Computed values

compound, symmetry, case, theory, remark, result
densified a-SiO2, -, "one CO2 molecule, guest stationary in the most stable position of one cell, its centre 2.01 Å from the nearest atom of the empty glass, nearest guest–host pair C–O at 2.47 Å", r²SCAN+rVV10, the glass is a bond-switching model, total Bader charge of the molecule -0.04 e; longest molecular bond length 1.172 Å; Δr_max of the host atoms 0.45 Å; strain energy of the glass network 0.26 eV
reaction 58 TiAl(s) + Ti(CH3CH(CH3)O)4(g) → 29 TiAl2(s) + 14 TiH2(s) + 12 TiC(s) + 4 TiO(s), -, -, RPBE//rev-vdW-DF2, "this method missed its lab check, putting depositions too far uphill", "reaction energy from total electronic energies -27.07 eV; thermodynamic driving force as ΔG of reaction at 200 °C, each gas at 1 bar -25.35 eV; thermodynamic driving force as ΔG of reaction at 300 °C, each gas at 1 bar -24.49 eV; thermodynamic driving force as ΔG of reaction at 400 °C, each gas at 1 bar -23.67 eV"
bare Cu(111) surface, -, "reaction HfI4 → HfI3* + I*, 0.88 nm² periodic slab, gas held at 10 Pa", transition-state theory on r²SCAN+rVV10, this method missed its lab check on sticking probabilities, "Arrhenius activation energy of the reaction from the adsorbed state at 250 °C 0.20 eV; log10 of the first-order pre-exponential factor for reaction of the adsorbed species in s⁻¹ at 250 °C 12.3; lg(k/s⁻¹) for the reaction starting from the adsorbed state, 250 °C 10.4; lg(k_rev/s⁻¹), T = 250 °C 10.9; base-10 logarithm of the per-site forward rate in s⁻¹ at 250 °C, assuming no reverse reaction 3.9"
CuAu-I ordered In0.5Ga0.5As, P-4m2, "Zn dopant on a Ga site (Zn_{Ga}), In and Ga in alternate (001) planes (the real alloy is mostly random), charge -1, atom: Ga with 4 As at 2.44 to 2.49 Å, 4.2 Å from the defect", PBEsol ΔSCF on r²SCAN geometries, "such values missed their lab check, which had only other elements; one k-point can split like atoms by about 0.3 eV", binding-energy shift of the Ga 2p photoemission peak from its position in the defect-free material -0.25 eV